Calculated properties

gas-phase ion-pair formation e⁻ + ZnEt2(PMe3) → ZnEt(PMe3)⁺ + C2H5⁻ + e⁻ / PBE0-D3(BJ)//ωB97X-D3(BJ) (remark: not checked against measurements) / thermodynamic threshold energy at 0 K 7.47 eV
gas-phase reaction CH3C(CH3)2CH3 → CH3C(CH2)(CH3)CH3 + H / a collision-limit estimate on PBE0-D3(BJ) with Lindemann falloff (remark: not checked against measurements) / log10(k_max / s⁻¹) at 300 °C in 100 Pa N2, with k_max an upper bound on the rate constant -19.2
gas-phase dissociative electron attachment e⁻ + Si(OH)2(OMe)2 → Si(OH)(OMe)2⁻ + OH / B2GP-PLYP-D3(BJ)//ωB97X-D3(BJ) (remark: not checked against measurements) / thermodynamic threshold energy at 0 K 4.53 eV
amorphous In-Ga-Zn-O (In:Ga:Zn = 2:1:1), In atom (bonded to 5 O; 3.68 Å from the defect) at interstitial H (charge -1; as H on metal; nearest metals Ga at 1.9 Å, In at 2.0 Å, Zn at 2.5 Å, In at 3.0 Å and In at 3.1 Å) / r²SCAN (remark: not checked against measurements; a learned potential made the glass; usually not the lowest form at this charge; without the cell's charged background, about 0.2 eV higher per unit of positive charge; with the core hole its sign may differ) / initial-state ΔBE(In 1s) vs. the In mean in the defect-free film 0.17 eV / initial-state contribution to the In 1s binding energy shift, referenced to the same atom with no defect present -0.05 eV
polar orthorhombic (Pca21) HfO2, (111) film at +2% biaxial strain, uniform polarization reversal through the tetragonal structure / r2SCAN+rVV10 (remark: the tetragonal structure is no minimum here, so the path may pass by others) / volume per cation site at the transition state 33.61 Å3 / computed E_gap (at the transition state) 5.21 eV
O at the Σ13 (510)[001] STGB in fcc Cu, solute coverage of one atom per 0.98 nm² / GGA-PBEsol (remark: only its sign in r2SCAN was checked against measurements) / Rice-Wang embrittlement energy per solute atom, signed negative for embrittlers and positive for cohesion enhancers, solute at its lowest-energy site on either fracture surface -1.07 eV
the reaction CH2CH* + O* → C2H2* + OH* on Ru(0001) / r2SCAN+rVV10//rev-vdW-DF2 (remark: not checked against measurements) / reaction energy relative to isolated adsorbed species, without coadsorbate interactions 0.22 eV
Mo(CO)6 adsorbed on silicon (100)-(2×1) terminated with one H per dimer atom, coverage 0.85 × 10¹⁴ cm⁻², molecular state / RPA+rSE@PBEsol//r2SCAN+rVV10 (remark: not checked against measurements) / energy of adsorption, negative when adsorption is favorable -0.43 eV